Calculated properties

Calculations on MoSiC2 (space group No. 156) with DFT-LDA yield an electronic density of states near the Fermi level (within about 0.2 eV) of 0.307 states/eV per atom and an average v_F of 3.553 10⁵ m/s.
Calculations on SbVSe4 (space group P-6m2) (+1% biaxial strain in the (11-20) plane) with PBE+D3(BJ) yield an electronic density of states near the Fermi level (within about 0.2 eV) of 0.402 states/eV per atom, a spin polarization near E_F of -18.61 %, a largest atomic spin magnetic moment of 0.960 μB, an E(ε) − E(0) of 0.976 meV per atom and a mean in-plane stress σ_∥ (positive = tensile) of 0.773 GPa.
Calculations on antiperovskite Ti3AlC with DFT (PBEsol) yield an electronic density of states near the Fermi level (within about 0.2 eV) of 0.581 states/eV per atom.
With BLYP, we obtain for Nb2CrSe4 (space group C2/m) (+2% uniaxial strain along [100]) (remark: doubtful) an electronic density of states near the Fermi level (within about 0.2 eV) of 1.049 states/eV per atom, an E(ε) − E(0) of 2.430 meV per atom and an axial stress under uniaxial loading (tensile positive) of 1.943 GPa.
With r2SCAN+rVV10, we obtain for Ti5Te4 (titanium telluride) (space group No. 87) (under 4 GPa pressure) an electronic density of states near the Fermi level (within about 0.2 eV) of 0.665 states/eV per atom.
With SCAN, we obtain for Zr2CSi (space group Pmmn) (at 12 GPa) an electronic density of states near the Fermi level (within about 0.2 eV) of 0.239 states/eV per atom.
With DFT-LDA, we obtain for the Sn-Pb compound SnPb7 (space group No. 25) an electronic density of states near the Fermi level (within about 0.2 eV) of 0.182 states/eV per atom.
With DFT (PBEsol), we obtain for TiCrC2 (space group R-3m) (+1.5% biaxial strain in the (11-20) plane) an electronic density of states near the Fermi level (within about 0.2 eV) of 0.478 states/eV per atom, an average v_F of 2.844 10⁵ m/s, an E(ε) − E(0) of 7.694 meV per atom and a mean in-plane stress σ_∥ (positive = tensile) of 9.157 GPa.
With rVV10, we obtain for tetragonal FeSi2 ([100] axis strained uniaxially by +1.5%) an electronic density of states near the Fermi level (within about 0.2 eV) of 0.418 states/eV per atom, an average v_F of 2.178 10⁵ m/s, an E(ε) − E(0) of 2.233 meV per atom and an axial stress under uniaxial loading (tensile positive) of 3.879 GPa.
Calculations on NiTe2 (nickel telluride) (space group No. 164) (constrained to the PdTe2 lattice) with rev-vdW-DF2 yield an electronic density of states near the Fermi level (within about 0.2 eV) of 0.568 states/eV per atom, an average v_F of 4.980 10⁵ m/s, a ħω_p,c of 4.285 eV, a direction-averaged resistivity scaling figure of merit (ρ_0λ) of 14.53 10⁻¹⁶ Ω m², an in-plane ρλ product of 13.73 10⁻¹⁶ Ω m² and a ρ_0λ along c of 16.43 10⁻¹⁶ Ω m².
Experiment gives V2O3 (R-3c) an ordered moment of 1.2 μB (for V). With vdW-DF-cx, we obtain for corundum-type V2O3 (space group R-3c) an electronic density of states near the Fermi level (within about 0.2 eV) of 0.955 states/eV per atom and a largest atomic spin magnetic moment of 1.205 μB.
Calculations on LiCuF2 (lithium copper fluoride) (space group No. 123) with optB88-vdW (remark: doubtful: it relaxed to a cell whose proportions differ from the given one's by over 8%) yield an electronic density of states near the Fermi level (within about 0.2 eV) of 0.253 states/eV per atom and an average v_F of 1.940 10⁵ m/s.
Calculations on the Ag-Co-Al compound Ag2CoAl (space group No. 156) (under 2.5 GPa pressure) with optB88-vdW yield an electronic density of states near the Fermi level (within about 0.2 eV) of 0.613 states/eV per atom, an average v_F of 4.124 10⁵ m/s, a spin polarization near E_F of -33.29 % and a largest atomic spin magnetic moment of 1.058 μB.
With DFT-LDA, we obtain for ZrVN2 (zirconium vanadium nitride) (space group No. 123) (constrained to the ZrNbN2 lattice) an electronic density of states near the Fermi level (within about 0.2 eV) of 0.835 states/eV per atom.
Calculations on HfWTi2Si4 (space group Pm) (+3% biaxial strain in the (001) plane) with DFT-LDA yield an electronic density of states near the Fermi level (within about 0.2 eV) of 0.644 states/eV per atom.
With DFT (PBEsol), we obtain for Ti2MoCN2 (space group No. 156) an electronic density of states near the Fermi level (within about 0.2 eV) of 0.454 states/eV per atom.
With r2SCAN+SOC, we obtain for Hf2VTiSi4 (hafnium vanadium titanium silicide) (space group No. 6) (constrained to the Hf2ZrTiSi4 lattice) an electronic density of states near the Fermi level (within about 0.2 eV) of 0.474 states/eV per atom.
With r2SCAN+rVV10, we obtain for ordered ReS0.5Se1.5 (space group No. 156) an electronic density of states near the Fermi level (within about 0.2 eV) of 0.703 states/eV per atom.
With DFT-LDA, we obtain for ordered Sn1.5Si0.5C (space group No. 156) an electronic density of states near the Fermi level (within about 0.2 eV) of 0.323 states/eV per atom.
With DFT (PBEsol), we obtain for TiAl3 (space group Cmmm) an electronic density of states near the Fermi level (within about 0.2 eV) of 0.562 states/eV per atom and an average v_F of 4.629 10⁵ m/s.
With LAK, we obtain for ScYAl2As4 (scandium yttrium aluminum arsenide) (space group No. 139) an electronic density of states near the Fermi level (within about 0.2 eV) of 0.208 states/eV per atom.
Calculations on the Ru-Co compound RuCo (space group No. 10) with AM05 yield an electronic density of states near the Fermi level (within about 0.2 eV) of 1.399 states/eV per atom, a spin polarization near E_F of -1.43 % and a largest atomic spin magnetic moment of 0.385 μB.
Calculations on TaWS3Se (space group No. 156) with optB88-vdW yield an electronic density of states near the Fermi level (within about 0.2 eV) of 0.411 states/eV per atom.
Calculations on Ta2Nb4CN2 (space group No. 5) ([001] axis strained uniaxially by +1%) with r2SCAN meta-GGA yield an electronic density of states near the Fermi level (within about 0.2 eV) of 0.306 states/eV per atom, an E(ε) − E(0) of 1.545 meV per atom and an axial stress under uniaxial loading (tensile positive) of 3.689 GPa.